DFT results

At the DFT (r2SCAN) level, a Zn atom (bonded to 4 O; 3.58 Å from the defect) at an O vacancy holding one H (charge -1; as H on metal; the missing O was bonded to 2 Ga and 1 Zn; nearest metals Ga at 1.6 Å, Zn at 1.6 Å, Ga at 1.9 Å, Zn at 3.6 Å and Ga at 3.8 Å) in InGaZnO4 (amorphous) (remark: not checked against measurements; a learned potential made the glass; metals trap two of the electrons, and in HSE06 such forms are almost never as stable as charge +1; includes a lasting rearrangement of the glass; without the cell's charged background, about 0.2 eV higher per unit of positive charge; with the core hole its sign may differ) shows an initial-state Zn 1s core-level binding energy shift relative to the Zn average in the defect-free film of 0.09 eV and a defect-induced initial-state shift in the Zn 1s binding energy of the same atom of -0.07 eV.